DFT results

Formula	Method	Average high-frequency dielectric constant	Static refractive index n(0) averaged over directions	Refractive index difference n<sub>e</sub> − n<sub>o</sub>
Föppl-structure lithium peroxide	DFT (LDA)	3.188	1.785	0.328